## Zn4O3Te in I-42m
HSE06 results
ΔH_f: -1.10 eV/atom

## D022 VPt3 in I4/mmm, -1.2% biaxial strain in the (001) plane
MEAM (force field) results
E_strain: 4.952 meV atom⁻¹
avg. in-plane stress (+ = tension): -4.535 GPa

## InSbTe2 in C2/m
SOGGA results
remark: without LO-TO splitting
highest Γ-point phonon frequency: 166 1/cm

## InSb4S7 in P-3m1
rev-vdW-DF2 results
mean atomic volume: 24.0 Å^3/atom

## W2CoPtNi2 in #99
HSE06 results
remark: doubtful
mean atomic volume: 13.3 Å^3/atom

## K2SrPbSn2O7 in #143
WC results
remark: doubtful: it includes the strain energy of another functional's geometry
ΔH_f: -1.64 eV/atom

## HfSe3 in #63
HSE03 results
computed E_g^dir: 1.037 eV

## VNi5 in #216, with the lattice vectors of TaNi5
PBEsol results
D(E) averaged from about 0.2 eV below to about 0.2 eV above E_F: 0.886 states/eV per atom

## CaSiF6 in #148, ε_[0001] = -1%, uniaxial
PBEsol results
median optical transition energy E_med: 16.45 eV
applied uniaxial stress (σ > 0 for tension): -0.364 GPa

## WRu3IrSi5 in #99
r2SCAN results
D(E) averaged from about 0.2 eV below to about 0.2 eV above E_F: 0.414 states/eV per atom

## PbAl2S4 in I422
vdW-DF2 results
Voigt–Reuss–Hill shear modulus: 18.55 GPa
VRH Young's modulus: 47.54 GPa
elastic modulus C11: 48.99 GPa
elastic modulus C12: 29.20 GPa
elastic modulus C13: 18.33 GPa

## TaNbAu8Ag2 in #123, ε_[001] = -0.75%, uniaxial
r2SCAN results
D(E) averaged from about 0.4 eV below to about 0.4 eV above E_F: 0.451 states/eV per atom